Simulation summary

amorphous In-Zn oxide (In:Zn = 1:3), O atom (bonded to 1 In and 3 Zn; 2.80 Å from the defect) at interstitial H (charge +1; as a hydroxyl; nearest metals Zn at 2.5 Å, Zn at 2.5 Å, Zn at 2.6 Å, Zn at 2.6 Å and Zn at 2.6 Å) by HSE06 on r2SCAN geometries (remark: such values missed their lab check; a learned potential made the glass; includes a lasting rearrangement of the glass; the sign means little, as η is near 1) → ¹⁷O quadrupolar coupling constant C_Q 1.85 MHz